Formula  System  Functional  Result
gaseous SnCl2(thf)⁺  doublet, cation of: dichloro(tetrahydrofuran)tin  ωB97X-D3(BJ)  Hirshfeld charge on Sn 0.68 e; Hirshfeld atomic charge of each Cl -0.07 e; Hirshfeld charge on the tetrahydrofuran ligand 0.45 e; Hirshfeld atomic spin population of tin 0.58; Hirshfeld spin population ρ_spin of each Cl 0.18; Hirshfeld spin population on the tetrahydrofuran ligand 0.06
gaseous SnMe2Br2⁺  doublet, cation of: dibromodimethyltin  ωB97X-D3(BJ)  Hirshfeld charge on Sn 0.65 e; Hirshfeld group charge of each methyl ligand 0.07 e; Hirshfeld atomic charge of each Br 0.11 e; Hirshfeld atomic spin population of tin 0.01; Hirshfeld spin on each CH₃ ligand 0; Hirshfeld spin population ρ_spin of each Br 0.50
gaseous Sn(allyl)  name: (allyl)tin  ωB97X-D3(BJ)  Hirshfeld charge on Sn 0.12 e; net charge on the allyl group from Hirshfeld population analysis -0.12 e; Hirshfeld atomic spin population of tin 0.84; Hirshfeld spin population on the allyl ligand 0.16
gaseous SnCl3(O2CH)⁻  doublet, anion of: trichloro(formato)tin  ωB97X-D3(BJ)  Hirshfeld charge on Sn 0.41 e; least positive Hirshfeld charge at a single Cl center -0.35 e; highest Hirshfeld charge on any Cl atom -0.32 e; Hirshfeld charge on the formato ligand -0.40 e; Hirshfeld atomic spin population of tin 0.46; minimum Cl atomic spin population (Hirshfeld) 0.08
gaseous SnCl(NH2)3⁻  doublet, anion of: triamidochlorotin  ωB97X-D3(BJ)  Hirshfeld charge on Sn 0.33 e; Hirshfeld charge on Cl -0.49 e; Hirshfeld charge of the most electron-rich amido ligand -0.29 e; max. Hirshfeld charge per NH2 ligand -0.27 e; Hirshfeld atomic spin population of tin 0.53; Hirshfeld atomic spin population of chlorine 0.15
gaseous Sn(CH2Ph)Cl3  name: (benzyl)trichlorotin  ωB97X-D3(BJ)  Hirshfeld charge on Sn 0.54 e; Hirshfeld charge on the benzyl ligand 0.01 e; Hirshfeld atomic charge of each Cl -0.19 e
gaseous SnF4(C2H4)  name: (ethylene)tetrafluorotin  ωB97X-D3(BJ)  Hirshfeld charge on Sn 0.87 e; Hirshfeld atomic charge of each F -0.26 e; total Hirshfeld charge of the C2H4 fragment 0.18 e
gaseous SnH2(OMe2)  name: (dimethyl ether)dihydridotin  ωB97X-D3(BJ)  Hirshfeld charge on Sn 0.11 e; Hirshfeld charge per terminal H on the central Sn atom -0.15 e; Hirshfeld charge on the dimethyl ether ligand 0.19 e
gaseous SnMe3(SiMe3)  name: trimethyl(trimethylsilyl)tin  ωB97X-D3(BJ)  Hirshfeld charge on Sn 0.38 e; Hirshfeld group charge of each methyl ligand -0.13 e; Hirshfeld charge on the trimethylsilyl ligand 0.02 e
gaseous SnH3(SMe)  name: trihydrido(methanethiolato)tin  ωB97X-D3(BJ)  Hirshfeld charge on Sn 0.38 e; Hirshfeld charge per terminal H on the central Sn atom -0.08 e; Hirshfeld charge on the methanethiolato ligand -0.13 e
gaseous SnOCl2⁺  doublet, cation of: dichlorooxotin  ωB97X-D3(BJ)  Hirshfeld charge on Sn 0.97 e; Hirshfeld charge on O -0.09 e; Hirshfeld atomic charge of each Cl 0.06 e; Hirshfeld atomic spin population of tin 0.03; Hirshfeld atomic spin population of oxygen 0.97; Hirshfeld spin population ρ_spin of each Cl 0.00
gaseous SnI2⁻  doublet, anion of: tin diiodide  ωB97X-D3(BJ)  Hirshfeld charge on Sn -0.18 e; Hirshfeld atomic charge of each I -0.41 e; Hirshfeld atomic spin population of tin 0.85; Hirshfeld spin population ρ_spin of each I 0.07
gaseous SnH2Me2⁺  doublet, cation of: dihydridodimethyltin  ωB97X-D3(BJ)  Hirshfeld charge on Sn 0.69 e; Hirshfeld charge per terminal H on the central Sn atom -0.02 e; lowest Hirshfeld charge on a single methyl ligand 0.05 e; max. Hirshfeld charge on one Me ligand 0.30 e; Hirshfeld atomic spin population of tin 0.20; Hirshfeld spin population of each monatomic H ligand on the central Sn 0.01
gaseous SnHEt2  name: diethylhydridotin  ωB97X-D3(BJ)  Hirshfeld charge on Sn 0.30 e; Hirshfeld charge q of the H atom bonded only to the central Sn -0.11 e; Hirshfeld charge on each ethyl group -0.10 e; Hirshfeld atomic spin population of tin 0.75; net Hirshfeld spin population at the lone H ligand of the central Sn 0.06; Hirshfeld spin population on each ethyl ligand 0.1
gaseous SnCl3(SMe)  name: trichloro(methanethiolato)tin  ωB97X-D3(BJ)  Hirshfeld charge on Sn 0.52 e; least positive Hirshfeld charge at a single Cl center -0.17 e; highest Hirshfeld charge on any Cl atom -0.16 e; Hirshfeld charge on the methanethiolato ligand -0.02 e
gaseous SnEtCl2  name: dichloro(ethyl)tin  ωB97X-D3(BJ)  Hirshfeld charge on Sn 0.46 e; charge on the ethyl moiety from Hirshfeld population analysis -0.01 e; Hirshfeld atomic charge of each Cl -0.22 e; Hirshfeld atomic spin population of tin 0.59; Hirshfeld spin population of the C2H5 ligand 0.24; Hirshfeld spin population ρ_spin of each Cl 0.08
gaseous SnH2(OH)⁺  singlet, cation of: dihydrido(hydroxo)tin  ωB97X-D3(BJ)  Hirshfeld charge on Sn 1.02 e; Hirshfeld charge per terminal H on the central Sn atom 0.04 e; Hirshfeld charge of the hydroxo ligand -0.08 e
gaseous SnH2(SiH3)⁺  singlet, cation of: dihydrido(silyl)tin  ωB97X-D3(BJ)  Hirshfeld charge on Sn 0.75 e; Hirshfeld charge per terminal H on the central Sn atom -0.02 e; q_Hirshfeld(SiH3) 0.28 e
gaseous SnCl3(NHMe)⁻  doublet, anion of: trichloro(methylamido)tin  ωB97X-D3(BJ)  Hirshfeld charge on Sn 0.37 e; least positive Hirshfeld charge at a single Cl center -0.39 e; highest Hirshfeld charge on any Cl atom -0.33 e; Hirshfeld charge on the methylamido ligand -0.28 e; Hirshfeld atomic spin population of tin 0.49; minimum Cl atomic spin population (Hirshfeld) 0.09
gaseous SnH3(NEt2)  name: (diethylamido)trihydridotin  ωB97X-D3(BJ)  Hirshfeld charge on Sn 0.42 e; least positive Hirshfeld partial charge on a single terminal hydrogen at the tin center -0.10 e; highest Hirshfeld atomic charge of a terminal hydrogen bound to the central tin -0.09 e; diethylamido (NEt2) Hirshfeld group charge -0.14 e
gaseous SnF4  name: tin tetrafluoride  ωB97X-D3(BJ)  Hirshfeld charge on Sn 0.98 e; Hirshfeld atomic charge of each F -0.25 e
gaseous Sn(SiH3)⁻  triplet, anion of: (silyl)tin  ωB97X-D3(BJ)  Hirshfeld charge on Sn -0.58 e; q_Hirshfeld(SiH3) -0.42 e; Hirshfeld atomic spin population of tin 1.75; spin population on the SiH3 fragment from Hirshfeld analysis 0.25
gaseous SnMeF  name: fluoro(methyl)tin  ωB97X-D3(BJ)  Hirshfeld charge on Sn 0.49 e; net Hirshfeld charge on the Me ligand -0.16 e; Hirshfeld charge on F -0.34 e
gaseous SnEtCl⁺  doublet, cation of: chloro(ethyl)tin  ωB97X-D3(BJ)  Hirshfeld charge on Sn 0.79 e; charge on the ethyl moiety from Hirshfeld population analysis 0.30 e; Hirshfeld charge on Cl -0.09 e; Hirshfeld atomic spin population of tin 0.36; Hirshfeld spin population of the C2H5 ligand 0.59; Hirshfeld atomic spin population of chlorine 0.05